Computed values

an added helium atom in amorphous Ti₃₇Al₂₇C₃₆ (averaged over the simulated samples) was studied in r2SCAN (remark: not checked against measurements; a cell of the glass isn't fully settled; the settled glass's own saddles weren't calculated, which makes the barrier unsure; a learned potential made the glass), where its zero-point correction to the activation energy of permeation (from He gas) equals 0.07 eV.
an added fluorine atom in amorphous Hf₄₁Si₁₁N₄₈ (averaged over the simulated samples) was studied in r2SCAN (remark: not checked against measurements; a learned potential made the glass), where its zero-point correction to the activation energy of permeation from F₂ gas equals 0.02 eV.